monoclinic LaCrO4 in P21/c | r²SCAN+U and HSE06 | electronic permittivity 4.24 | ionic permittivity 12.4 | refractive index 2.06 | birefringence 0.136 | reflectance below the gap 0.120 | electronic polarisability 10.2 Å³ per formula unit
monoclinic Mg2Mn(PO4)2 in P21/c | hybrid DFT (HSE06) | electronic permittivity 2.46 | refractive index 1.57 | birefringence 0.021 | reflectance below the gap 0.049 | electronic polarisability 12.9 Å³ per formula unit
tetragonal SrAgSeF in P4/nmm | DFT (r2SCAN) | electronic permittivity 5.10 | ionic permittivity 10.1 | refractive index 2.26 | birefringence 0.262 | reflectance below the gap 0.149 | electronic polarisability 11.1 Å³ per formula unit
half-Heusler NdPdBi | hybrid DFT (HSE06) | electronic permittivity 18.2 | refractive index 4.26 | birefringence 0.000 | reflectance below the gap 0.384 | electronic polarisability 15.9 Å³ per formula unit
cubic TaMnCoAl in F-43m | DFT (r2SCAN) | electronic permittivity 31.5 | ionic permittivity 22.6 | refractive index 5.61 | birefringence 0.000 | reflectance below the gap 0.486 | electronic polarisability 11.1 Å³ per formula unit
monoclinic YSbO4 in P21/c | hybrid DFT (HSE06) | electronic permittivity 3.84 | refractive index 1.96 | birefringence 0.050 | reflectance below the gap 0.105 | electronic polarisability 8.69 Å³ per formula unit
rhombohedral C9H6N12S4Zn4 in R3m | r²SCAN and r²SCAN+rVV10 | electronic permittivity 3.19 | refractive index 1.79 | birefringence 0.201 | reflectance below the gap 0.080 | electronic polarisability 45.9 Å³ per formula unit | highest polar longitudinal frequency 3251 cm-1
tetragonal AgCu2PS4 in I-42m | DFT (r2SCAN) | electronic permittivity 8.01 | ionic permittivity 1.96 | refractive index 2.83 | birefringence 0.003 | reflectance below the gap 0.228 | electronic polarisability 24.6 Å³ per formula unit